Computed values

* monoclinic ZrO2, F_{O} defect, in its lowest form at each charge: DD-r2SCAN (remark: not checked against measurements) lowest principal elastic dipole moment at charge +1 and EF = Ev (positive sign: defect expands the lattice) -3.4 eV, intermediate principal double-force moment of the defect (elastic dipole, positive = expansive), charge +1, Fermi level at the top of the valence band 1.2 eV, largest eigenvalue of the defect force-dipole tensor at charge +1, with the Fermi level at the valence band edge (positive when the defect expands the lattice) 2.7 eV
* ferroelectric orthorhombic HfO2, C_{O}–Ti_{Hf} complex, in its lowest form at each charge: HSE06 (remark: not checked against measurements) lowest principal elastic dipole moment at charge -2 and EF = Ev (positive sign: defect expands the lattice) 1.2 eV, intermediate principal double-force moment of the defect (elastic dipole, positive = expansive), charge -2, Fermi level at the top of the valence band 6.6 eV, largest eigenvalue of the defect force-dipole tensor at charge -2, with the Fermi level at the valence band edge (positive when the defect expands the lattice) 10.7 eV
* rhombohedral LaAlO3 (R-3c), interstitial F, in the lowest form on its migration path: PBEsol (remark: rough, as the host's stress is far from linear; a rival form or path lies close; depends on the cell's size; not checked against measurements) lowest principal elastic dipole moment at charge -1 and EF = Ev (positive sign: defect expands the lattice) 4.1 eV, intermediate principal double-force moment of the defect (elastic dipole, positive = expansive), charge -1, Fermi level at the top of the valence band 5.8 eV, largest eigenvalue of the defect force-dipole tensor at charge -1, with the Fermi level at the valence band edge (positive when the defect expands the lattice) 40.2 eV
* α-Al2O3, W_{Al} defect, in its lowest form at each charge: DD-r2SCAN (remark: the supercell may bias an open shell's anisotropy; not checked against measurements) lowest principal elastic dipole moment at charge 0 (positive sign: defect expands the lattice) 15.1 eV, intermediate eigenvalue of the elastic dipole tensor in charge state 0 (positive for lattice expansion) 17.9 eV, P1 in the 0 charge state (elastic dipole principal values ordered P1 ≥ P2 ≥ P3, positive for dilatation of the crystal) 17.9 eV
* InGaZnO4 (No. 10), Sn_{Ga}–Zn_{Ga} complex, with its cations ordered, in its lowest form at each charge: HSE06 (remark: not checked against measurements) lowest principal elastic dipole moment at charge 0 (positive sign: defect expands the lattice) 9.7 eV, intermediate eigenvalue of the elastic dipole tensor in charge state 0 (positive for lattice expansion) 11.4 eV, P1 in the 0 charge state (elastic dipole principal values ordered P1 ≥ P2 ≥ P3, positive for dilatation of the crystal) 11.6 eV
* GaN, Ag_{Ga} defect, in its lowest form at each charge: HSEsol (remark: not checked against measurements) lowest principal elastic dipole moment at charge -2 and EF = Ev (positive sign: defect expands the lattice) 9.9 eV, intermediate principal double-force moment of the defect (elastic dipole, positive = expansive), charge -2, Fermi level at the top of the valence band 9.9 eV, largest eigenvalue of the defect force-dipole tensor at charge -2, with the Fermi level at the valence band edge (positive when the defect expands the lattice) 16.1 eV
* α-Co, B_{i} defect, in the lowest form on its migration path: PBEsol (remark: the same calculation in RPBE missed its lab check) lowest eigenvalue of the elastic dipole tensor (positive for lattice expansion) 11.0 eV, middle principal value of the elastic dipole tensor Pij (positive = expands the crystal) 11.0 eV, largest principal value of the elastic dipole tensor (positive for lattice expansion) 12.5 eV
* Si, Cl_{Si} defect, in its lowest form at each charge: r2SCAN (remark: the spin is unsure) lowest principal elastic dipole moment at charge +1 and EF = Ev (positive sign: defect expands the lattice) 3.2 eV, intermediate principal double-force moment of the defect (elastic dipole, positive = expansive), charge +1, Fermi level at the top of the valence band 7.0 eV, largest eigenvalue of the defect force-dipole tensor at charge +1, with the Fermi level at the valence band edge (positive when the defect expands the lattice) 9.1 eV
* zinc-blende SiGe, Mn_{i} defect, an ordered alloy, in its lowest form at each charge: DD-r2SCAN (remark: not checked against measurements) lowest principal elastic dipole moment at charge +1 and EF = Ev (positive sign: defect expands the lattice) 3.9 eV, intermediate principal double-force moment of the defect (elastic dipole, positive = expansive), charge +1, Fermi level at the top of the valence band 5.4 eV, largest eigenvalue of the defect force-dipole tensor at charge +1, with the Fermi level at the valence band edge (positive when the defect expands the lattice) 5.4 eV
* fluorite-type CoSi2 (Fm-3m), As on Si's site next to a vacancy of Si, in the lowest form on its migration path: r2SCAN (remark: a rival form or path lies close; not checked against measurements) lowest eigenvalue of the elastic dipole tensor (positive for lattice expansion) -3.4 eV, middle principal value of the elastic dipole tensor Pij (positive = expands the crystal) -3.3 eV, largest principal value of the elastic dipole tensor (positive for lattice expansion) 0.0 eV
* low quartz (SiO2), Hg_{Si} defect, in its lowest form at each charge: HSEsol (remark: not checked against measurements) lowest principal elastic dipole moment at charge -2 and EF = Ev (positive sign: defect expands the lattice) 0.4 eV, intermediate principal double-force moment of the defect (elastic dipole, positive = expansive), charge -2, Fermi level at the top of the valence band 2.6 eV, largest eigenvalue of the defect force-dipole tensor at charge -2, with the Fermi level at the valence band edge (positive when the defect expands the lattice) 9.9 eV
* 3C-SiC (No. 216), N_{C}–V_{C} complex, in its lowest form at each charge: r2SCAN (remark: not checked against measurements) lowest principal elastic dipole moment at charge +1 and EF = Ev (positive sign: defect expands the lattice) -15.0 eV, intermediate principal double-force moment of the defect (elastic dipole, positive = expansive), charge +1, Fermi level at the top of the valence band -12.9 eV, largest eigenvalue of the defect force-dipole tensor at charge +1, with the Fermi level at the valence band edge (positive when the defect expands the lattice) 8.2 eV
* AlN, Ge_{Al}–V_{Al} complex, in its lowest form at each charge: DD-r2SCAN (remark: not checked against measurements) lowest principal elastic dipole moment at charge -2 and EF = Ev (positive sign: defect expands the lattice) -7.9 eV, intermediate principal double-force moment of the defect (elastic dipole, positive = expansive), charge -2, Fermi level at the top of the valence band 17.0 eV, largest eigenvalue of the defect force-dipole tensor at charge -2, with the Fermi level at the valence band edge (positive when the defect expands the lattice) 17.2 eV
* BN (F-43m), C on B's site next to a vacancy of N, in its lowest form at each charge: HSE06 (remark: the pair may not be bound; not checked against measurements) lowest principal elastic dipole moment at charge +2 and EF = Ev (positive sign: defect expands the lattice) -1.8 eV, intermediate principal double-force moment of the defect (elastic dipole, positive = expansive), charge +2, Fermi level at the top of the valence band 0.0 eV, largest eigenvalue of the defect force-dipole tensor at charge +2, with the Fermi level at the valence band edge (positive when the defect expands the lattice) 0.0 eV
* ZnO, Mg_{Zn} defect, in its lowest form at each charge: HSE06 (remark: not checked against measurements) lowest principal elastic dipole moment at charge 0 (positive sign: defect expands the lattice) -0.5 eV, intermediate eigenvalue of the elastic dipole tensor in charge state 0 (positive for lattice expansion) -0.1 eV, P1 in the 0 charge state (elastic dipole principal values ordered P1 ≥ P2 ≥ P3, positive for dilatation of the crystal) -0.1 eV
* Ge, V_{Ge}–O_{i} complex, in its lowest form at each charge: DD-r2SCAN lowest principal elastic dipole moment at charge 0 (positive sign: defect expands the lattice) -11.2 eV, intermediate eigenvalue of the elastic dipole tensor in charge state 0 (positive for lattice expansion) -10.8 eV, P1 in the 0 charge state (elastic dipole principal values ordered P1 ≥ P2 ≥ P3, positive for dilatation of the crystal) 4.0 eV
* TiN, Pd_{Ti}–V_{Ti} complex, in the lowest form on its migration path: r2SCAN (remark: a rival form or path lies close; not checked against measurements) lowest eigenvalue of the elastic dipole tensor (positive for lattice expansion) 2.1 eV, middle principal value of the elastic dipole tensor Pij (positive = expands the crystal) 6.3 eV, largest principal value of the elastic dipole tensor (positive for lattice expansion) 7.7 eV
* GaP, H_{i} defect, in its lowest form at each charge: HSE06 (remark: not checked against measurements) lowest principal elastic dipole moment at charge -1 and EF = Ev (positive sign: defect expands the lattice) -0.2 eV, intermediate principal double-force moment of the defect (elastic dipole, positive = expansive), charge -1, Fermi level at the top of the valence band 1.9 eV, largest eigenvalue of the defect force-dipole tensor at charge -1, with the Fermi level at the valence band edge (positive when the defect expands the lattice) 1.9 eV
* Ni, Ru_{Ni}–V_{Ni} complex, in the lowest form on its migration path: RPBE (remark: a rival form or path lies close; this method missed its lab check) lowest eigenvalue of the elastic dipole tensor (positive for lattice expansion) -0.3 eV, middle principal value of the elastic dipole tensor Pij (positive = expands the crystal) 0.0 eV, largest principal value of the elastic dipole tensor (positive for lattice expansion) 0.0 eV
* beta-Ga2O3 (C2/m), Fe on Ga's site, in its lowest form at each charge: HSE06 (remark: the supercell may bias an open shell's anisotropy; not checked against measurements) lowest principal elastic dipole moment at charge 0 (positive sign: defect expands the lattice) 1.9 eV, intermediate eigenvalue of the elastic dipole tensor in charge state 0 (positive for lattice expansion) 2.1 eV, P1 in the 0 charge state (elastic dipole principal values ordered P1 ≥ P2 ≥ P3, positive for dilatation of the crystal) 2.1 eV
* Ru, Re_{Ru}–V_{Ru} complex, in the lowest form on its migration path: RPBE (remark: a rival form or path lies close; the same calculation in PBEsol missed its lab check) lowest eigenvalue of the elastic dipole tensor (positive for lattice expansion) -5.8 eV, middle principal value of the elastic dipole tensor Pij (positive = expands the crystal) -5.4 eV, largest principal value of the elastic dipole tensor (positive for lattice expansion) -5.3 eV
* θ-TaN (P-6m2), O on N's site: r2SCAN (remark: a doubtful electronic state; not checked against measurements) lowest eigenvalue of the elastic dipole tensor (positive for lattice expansion) -0.5 eV, middle principal value of the elastic dipole tensor Pij (positive = expands the crystal) -0.5 eV, largest principal value of the elastic dipole tensor (positive for lattice expansion) 3.6 eV
* Rh, Au_{Rh}–V_{Rh} complex, in the lowest form on its migration path: r2SCAN (remark: the same calculation in PBEsol missed its lab check) lowest eigenvalue of the elastic dipole tensor (positive for lattice expansion) -3.3 eV, middle principal value of the elastic dipole tensor Pij (positive = expands the crystal) -2.3 eV, largest principal value of the elastic dipole tensor (positive for lattice expansion) -1.7 eV
* Nb, Ag_{Nb}–V_{Nb} complex, in the lowest form on its migration path: RPBE (remark: a rival form or path lies close; the same calculation in PBEsol missed its lab check) lowest eigenvalue of the elastic dipole tensor (positive for lattice expansion) -8.7 eV, middle principal value of the elastic dipole tensor Pij (positive = expands the crystal) -8.7 eV, largest principal value of the elastic dipole tensor (positive for lattice expansion) -6.5 eV